Simulation summary

PBEsol gives Mg2Zn2S3Se in P3m1 (+1.6% biaxial strain in the (10-10) plane) a hole effective mass (harmonic mean over directions) of 0.561 m₀, a strain energy Es of 3.115 meV/atom and an average in-plane stress (tensile positive) of 1.605 GPa.

HSE06 predicts that Bi1 Mn2 O6 Sc1 in R3 (-1.6% biaxial strain in the (0001) plane) has a calculated electronic band gap of 0.80 eV.